formula; symmetry; theory; relative energy E_rel (reference: I-4m2 ordering) [meV atom⁻¹]
In3PAs2; C2221, orthorhombic; PET-MAD-S 1.6 (machine-learned potential); -2.238